optB88-vdW on rev-vdW-DF2 geometries predicts that an ordered monolayer of the thiol C11H25NS (R-SH → RS* + H*, R = 11-aminoundecyl, H* on a surface anion) on bare GaN(10-10) (3.04 molecules per nm², 1 per cell) (remark: this kind of calculation missed its lab check; such changes were mostly too negative) has a work function change upon coating (vacuum level shift, no band bending) of -0.98 eV. BEEF-vdW on rev-vdW-DF2 geometries predicts that an ordered monolayer of the amine C12H27N (R-NH2 → RNH2*, R = dodecyl) on bare AlN(10-10) (4.32 molecules per nm², 2 per cell) (remark: this kind of calculation missed its lab check; such changes were mostly too negative; protons moved, so the layer isn't quite the equation's product) has a work function change upon coating (vacuum level shift, no band bending) of -0.48 eV. r2SCAN+rVV10 on rev-vdW-DF2 geometries predicts that an ordered monolayer of the carboxylic acid C7HF5O2 (R-COOH → RCOO* + ½ H2, R = pentafluorophenyl) on bare Co(0001) (3.81 molecules per nm², 2 per cell) (remark: this kind of calculation missed its lab check; such changes were mostly too negative) has a work function change upon coating of 0.07 eV. BEEF-vdW on rev-vdW-DF2 geometries gives an ordered monolayer of the thiol C8H18S (R-SH → RS* + ½ H2, R = octyl) on Nb(110) (clean surface) (5.21 molecules/nm², 2 per cell) (remark: this kind of calculation missed its lab check; such changes were mostly too negative) a work function change upon coating of -2.22 eV.